Computed values

Compound & Space group & Functional & Result \\
\hline
Co$_3$Rh$_4$ZnAl$_4$ & P4/mmm & r2SCAN & computed E$_g$ 0.0 eV \\
SrBeO2 & I-42d & r2SCAN & incompressibility 131 GPa \\
Cu$_2$TiO$_4$ & P1 & r2SCAN & heat of formation -1.8 eV atom⁻¹ \\
Ag$_3$Ga$_2$P$_3$ & C2/m & r²SCAN+rVV10 & density ρ 6.00 g/cm3; energy above the lowest-energy combination of other phases 84 meV per atom; E$_{coh}$ 3.46 eV atom⁻¹; DOS at E$_F$ 0.13 per eV per atom \\